Calculated properties

Formula & Space group & Case & Functional & Remark & Result \\
\hline
monoclinic HfO$_{2}$ & - & Ba substituting for Hf adjacent to C substituting for O (Ba$_\text{Hf}$–C$_\text{O}$), charge +1, spin 1/2, on the O site with 3 Hf at a mean 2.08 Å, about C1 symmetry, nucleus: O with 1 C at 1.40 Å and 3 Hf at 2.23 to 2.40 Å, 1.4 Å from the atom with the most spin & r2SCAN on HSE06 geometries & this charge is never the stable one; in a test radical the isotropic part was over 25% off the all-electron value & isotropic ¹⁷O hyperfine coupling a -27.9 MHz; axial ¹⁷O hyperfine coupling b (A∥ = a + 2b) -16.9 MHz \\
zircon-type HfSiO$_{4}$ & - & Si antisite on the Hf site adjacent to a Si antisite on the Hf site (Si$_\text{Hf}$–Si$_\text{Hf}$), charge -1, spin 1/2, about C1 symmetry, nucleus: O with 2 Si at 1.66 to 1.67 Å and 1 Hf at 2.31 Å, 1.67 Å from the atom with the most spin & DFT-HSE06 & this charge is never the stable one & isotropic ¹⁷O hyperfine coupling a -37.6 MHz; axial ¹⁷O hyperfine coupling b (A∥ = a + 2b) -6.30 MHz; quadrupole coupling eQVzz/h of ¹⁷O -4.84 MHz; field-gradient asymmetry η 0.53; net spin on the atom (in its Voronoi cell) 0.037 electrons; net s spin on the atom (in its PAW sphere) 0.004 electrons \\
alpha-quartz SiO$_{2}$ & - & Sn substituting for Si adjacent to a Li interstitial defect (Sn$_\text{Si}$–Li$_\text{i}$), charge 0, spin 1/2, about C1 symmetry, nucleus: O with 1 Si at 1.60 Å, 1 Li at 1.83 Å and 1 Sn at 2.11 Å, 2.11 Å from the atom with the most spin & PBEsol on HSE06 geometries & - & isotropic ¹⁷O hyperfine coupling a -119 MHz; axial ¹⁷O hyperfine coupling b (A∥ = a + 2b) -25.5 MHz; net spin on the atom (in its Voronoi cell) 0.167 electrons \\
baddeleyite (ZrO$_{2}$) & - & Al substituting for Zr adjacent to Y substituting for Zr (Al$_\text{Zr}$–Y$_\text{Zr}$), charge -1, spin 1/2, about C1 symmetry, nucleus: O with 3 Zr at 2.11 to 2.17 Å and 1 O at 2.18 Å, 2.18 Å from the atom with the most spin & r2SCAN on HSE06 geometries & this charge is never the stable one; in a test radical the isotropic part was over 25% off the all-electron value & isotropic ¹⁷O hyperfine coupling a -86.0 MHz; axial ¹⁷O hyperfine coupling b (A∥ = a + 2b) -66.9 MHz \\
HfZrO4 & Pc & Si on Hf's site next to interstitial O, polar orthorhombic phase, Hf and Zr in alternate (001) planes, charge -1, spin 1/2, about C1 symmetry, nucleus: O with 1 O at 1.98 Å, 1 Hf at 2.04 Å and 2 Zr at 2.16 to 2.20 Å, 1.98 Å from the atom with the most spin & r2SCAN on HSE06 geometries & this charge is never the stable one; in a test radical the isotropic part was over 25% off the all-electron value & isotropic ¹⁷O hyperfine coupling a -83.7 MHz; axial ¹⁷O hyperfine coupling b (A∥ = a + 2b) -74.0 MHz \\
α-Al$_{2}$O$_{3}$ & - & Ni interstitial defect (Ni$_\text{i}$), charge +3, spin 1/2, about Ci symmetry, nucleus: O with 4 Al at 1.84 to 1.99 Å, 4.63 Å from the atom with the most spin, mean of 2 alike & r2SCAN on HSE06 geometries & in a test radical the isotropic part was over 25% off the all-electron value & isotropic ¹⁷O hyperfine coupling a -2.14 MHz; axial ¹⁷O hyperfine coupling b (A∥ = a + 2b) -0.92 MHz \\
beta-Ga2O3 & C2/m & C on O's site next to Sn on Ga's site, charge 0, spin 1/2, on the Ga site with 6 O at a mean 2.00 Å and the O site with 3 Ga at a mean 1.87 Å, about Cs symmetry, nucleus: O with 3 Ga at 1.84 to 1.97 Å, 2.95 Å from the atom with the most spin & DD-PBE0 on HSE06 geometries & this charge is never the stable one & isotropic ¹⁷O hyperfine coupling a -14.8 MHz; axial ¹⁷O hyperfine coupling b (A∥ = a + 2b) -4.88 MHz; quadrupole coupling eQVzz/h of ¹⁷O 6.56 MHz; net spin on the atom (in its Voronoi cell) 0.034 electrons \\
rutile TiO$_{2}$ & P4$_{2}$/mnm, #136 & Ru substituting for Ti (Ru$_\text{Ti}$), charge +2, spin 1, about C2 symmetry, nucleus: O with 2 Ti at 1.93 Å and 1 Ru at 2.07 Å, 2.07 Å from the atom with the most spin & PBEsol on HSE06 geometries & - & isotropic ¹⁷O hyperfine coupling a 0.80 MHz; axial ¹⁷O hyperfine coupling b (A∥ = a + 2b) -1.29 MHz; quadrupole coupling eQVzz/h of ¹⁷O -3.25 MHz; net spin on the atom (in its Voronoi cell) 0.017 electrons \\
MgO & - & Ga substituting for Mg adjacent to Ti substituting for Mg (Ga$_\text{Mg}$–Ti$_\text{Mg}$), charge -1, spin 1, about C2v symmetry, nucleus: O with 5 Mg at 2.08 to 2.12 Å and 1 Ti at 2.28 Å, 2.28 Å from the atom with the most spin, mean of 2 alike & r2SCAN on HSE06 geometries & in a test radical the isotropic part was over 25% off the all-electron value & isotropic ¹⁷O hyperfine coupling a -0.35 MHz; axial ¹⁷O hyperfine coupling b (A∥ = a + 2b) -1.02 MHz \\
ZnO & - & Li substituting for Zn adjacent to a Zn vacancy (Li$_\text{Zn}$–V$_\text{Zn}$), charge -1, spin 1, about C1 symmetry, nucleus: O with 2 Zn at 1.97 Å and 1 Li at 1.99 Å, with the most spin & PBEsol on HSE06 geometries & - & isotropic ¹⁷O hyperfine coupling a -11.0 MHz; axial ¹⁷O hyperfine coupling b (A∥ = a + 2b) -40.5 MHz; quadrupole coupling eQVzz/h of ¹⁷O -6.93 MHz; net spin on the atom (in its Voronoi cell) 0.592 electrons \\
alpha-quartz GeO$_{2}$ & - & Al substituting for Ge adjacent to Si substituting for Ge (Al$_\text{Ge}$–Si$_\text{Ge}$), charge +1, spin 1, about C1 symmetry, nucleus: O with 1 Si at 1.60 Å and 1 Ge at 1.76 Å, 5.33 Å from the atom with the most spin & r2SCAN on HSE06 geometries & in a test radical the isotropic part was over 25% off the all-electron value & isotropic ¹⁷O hyperfine coupling a -3.95 MHz; axial ¹⁷O hyperfine coupling b (A∥ = a + 2b) -7.73 MHz \\
C-type Y$_{2}$O$_{3}$ & - & Hf substituting for Y adjacent to Hf substituting for Y (Hf$_\text{Y}$–Hf$_\text{Y}$), charge -1, spin 1/2, on the Y site with 6 O at a mean 2.28 Å and the Y site with 6 O at a mean 2.28 Å, about C1 symmetry, nucleus: O with 4 Y at 2.23 to 2.34 Å, 2.27 Å from the atom with the most spin & PBEsol on HSE06 geometries & - & isotropic ¹⁷O hyperfine coupling a -12.9 MHz; axial ¹⁷O hyperfine coupling b (A∥ = a + 2b) -2.34 MHz; quadrupole coupling eQVzz/h of ¹⁷O -0.61 MHz; net spin on the atom (in its Voronoi cell) 0.050 electrons \\
antiferrodistortive TiSrO$_{3}$ & - & Mo substituting for Ti (Mo$_\text{Ti}$), charge +1, spin 1/2, about C1 symmetry, nucleus: O with 1 Mo at 1.89 Å, 1 Ti at 2.10 Å and 2 Sr at 2.72 to 2.73 Å, 1.89 Å from the atom with the most spin & DFT-HSE06 & some of the distortion may be the host's own & isotropic ¹⁷O hyperfine coupling a 2.74 MHz; axial ¹⁷O hyperfine coupling b (A∥ = a + 2b) -1.46 MHz; quadrupole coupling eQVzz/h of ¹⁷O -0.54 MHz; field-gradient asymmetry η 0.38; net spin on the atom (in its Voronoi cell) -0.014 electrons; net s spin on the atom (in its PAW sphere) -0.001 electrons \\